Calculated properties

According to r2SCAN meta-GGA, the Ca_C defect in 4H-CSi (4H, Ca substituting for C(h) in an off-center geometry, charge +3, 1 unpaired electron) (remark: rough, as its electronic state depends on the k-points) has a Ca self-force constant along the softest principal axis of 5.1 eV/Å², an on-site force constant of Ca along the intermediate principal axis of 14.3 eV/Å² and a Ca self-force constant along the stiffest principal axis of 21.2 eV/Å².